Simulation summary

Q: What does r2SCAN meta-GGA give for a (100)-oriented surface of Ba$_2$Bi$_2$Mg (No. 36) (9.9 Å thick film)?
A: The CBM depth below vacuum is 2.8 eV.

Task: estimate the BEEF-vdW result for gallium on the tin site (Ga$_{\mathrm{Sn}}$) (10-fold site) in Pt$_2$Sn$_3$ (No. 194) (16.7% Ga doping).
Answer: DOS within ~0.4 eV of E$_F$ 0.356 states/eV per atom

Q: What does N12 give for ordered InGaS$_{1.5}$Se$_{1.5}$ (No. 146)?
A: The formation energy from the elements is -0.4 eV atom⁻¹.

Task: estimate the r2SCAN meta-GGA result for Ti substituting for Si (10-fold site) in Nb5Si3 (Fmmm) (1 in 12).
Answer: lattice constant a 9.355 Å, unit cell dimension b 9.357 Å, unit-cell edge length c 11.93 Å, ⟨d⟩ from the doped site to its 10 NNs 2.830 Å and atomic volume change ΔΩ/Ω$_0$ 1.331 %